HfCl4 adsorbed on a full inhibitor layer of (3-aminopropyl)triethoxysilane (bound by APTES + H* → SiC7H18NO2* + C2H6O; 1.4 per nm²) on a-SiO<sub>2</sub> slab with 4.1 surface OH per nm² (supercell area 1.45 nm², p<sub>gas</sub> = 10 Pa) was studied in transition-state theory on r²SCAN+rVV10 (remark: not checked against measurements; one patch of a glass that a learned potential made; the slab has a lower form; with estimated vibrations), where its log10 of the equilibrium fractional coverage by the intact molecule, ignoring reactions (250 °C) equals -5.4.

Within LAK on r²SCAN geometries, amorphous InGaZnO4 of low density (4.75 g/cm³) (defect-free) (remark: such values missed their lab check, which had only other elements; a learned potential made the glass) is found to have a mean size of the quadrupole coupling C_Q of ¹¹⁵In (mean over 8 quenched samples) of 220 MHz, a mean size of the quadrupole coupling C_Q of ¹¹⁵In (lowest of 8 quenched samples) of 185 MHz, a mean size of the quadrupole coupling C_Q of ¹¹⁵In (highest of 8 quenched samples) of 262 MHz and a scatter (1σ) of the mean size of the quadrupole coupling C_Q of ¹¹⁵In (over 8 quenched samples) of 23 MHz.